clean ZrN(100), ordered monolayer of the thiol C10H5F17S (R-SH → RS* + ½ H2, R = 1H,1H,2H,2H-perfluorodecyl), molecular coverage 3.82 nm⁻², 2 per periodic cell / rev-vdW-DF2 (remark: this kind of calculation missed its lab check; such tilts were far too large) / mean θ_tilt (tail axis to surface normal): 19 degrees
clean MgO(100), ordered monolayer of the sulfonic acid C6H6O3S (R-SO3H → RSO3* + H*, R = phenyl, H* on a surface anion), molecular coverage 3.25 nm⁻², 2 per periodic cell / rev-vdW-DF2 (remark: this kind of calculation missed its lab check; such tilts were far too large) / mean θ_tilt (tail axis to surface normal): 5.5 degrees